| Crystal | Symmetry | Case | Functional | Remark | ΔE_sub [eV] |
|---|---|---|---|---|---|
| Nb1 O5 Ta1 | P2/m, no. 10 | substitutional nitrogen impurity at the oxygen site (N_O) (next to 2 Nb), 1 of 20 replaced | DFT-PBE | - | 4.63 |
| aphthitalite (K3NaS2O8) | - | substitutional strontium impurity at the potassium site (Sr_K) (20-fold site), 1 of 9 replaced | DFT-PBEsol | - | 1.26 |
| Hf1 Si1 V1 | P4/nmm, no. 129 | substitutional aluminum impurity at the silicon site (Al_Si), 1 of 8 replaced | DFT (LDA) | doubtful: it includes the strain energy of another functional's geometry | 1.80 |
| As2 Co1 Mn1 Sr1 | I-4m2, no. 119 | substitutional nickel impurity at the manganese site (Ni_Mn), 1 of 5 replaced | vdW-DF | doubtful: it includes the strain energy of another functional's geometry | -0.37 |
| Pd2 Pt3 | C2/m, no. 12 | substitutional lithium impurity at the palladium site (Li_Pd), 1 of 12 replaced | DFT-PBEsol | - | -1.24 |
| C3 Mo2 W1 | P-6m2, no. 187 | substitutional niobium impurity at the molybdenum site (Nb_Mo), 1 of 8 replaced | DFT-PBEsol | - | -0.05 |
| Co1 S2 | Pa-3, no. 205 | substitutional phosphorus impurity at the sulfur site (P_S), 1 of 16 replaced | DFT-PBEsol | - | -0.47 |
| Hf1 Se1 Te1 | - | substitutional bismuth impurity at the tellurium site (Bi_Te) in a sheet, 1 of 12 replaced | PET-OMat-S (machine-learned potential) | - | 1.67 |